[r2SCAN+D3(BJ)] InBi in P4/nmm: electronic density of states near the Fermi level (within about 0.2 eV) = 0.267 states/eV per atom
[DFT-LDA] PbMnO3 in P63/mmc: largest on-site spin moment = 2.068 μB
[DFT (PBEsol)] LiCoSc2 in Fm-3m: single-crystal elastic constant C44 = 19.92 GPa, ν_VRH = 0.346, aggregate compressional wave velocity VP = 5.421 km s⁻¹, isotropic aggregate VS = 2.628 km s⁻¹, Debye characteristic temperature from elastic data = 349.0 K
[DFT (r2SCAN)] ZrIr6Ge3Si3 in P-6m2: cell volume per atom = 15 A^3/atom